Computed values

* low-density a-InGaZnO4 model with ρ = 5.53 g·cm⁻³, O atom (bonded to 1 In, 1 Ga and 1 Zn at 1.82 to 2.09 Å), quenched sample no. 3, free of defects: r²SCAN (remark: such values missed their lab check; a learned potential made the glass) ¹⁷O quadrupole coupling constant (C_Q) 4.78 MHz, EFG asymmetry parameter η 0.72